Crystal, Symmetry, Theory, Calculated Eg [eV]
tetragonal Rb3NiH5, "P4/mbm, No. 127", r²SCAN, 2.26
rhombohedral Ca3LaIn4, "R-3m, No. 166", r²SCAN, 0.00
monoclinic Sn4Se5S, "C2/m, No. 12", HSE, 0.00
vacancy-ordered double perovskite Cs2HfI6, -, HSE, 3.03
TiTaSbO6, P-1, HSE, 3.68
monoclinic K3La2AcTe6, "C2/m, No. 12", HSE, 2.30
triclinic TlCu2OsCl8, "P-1, No. 2", HSE, 0.65
trigonal La2GdO3, "P-3m1, No. 164", HSE, 0.00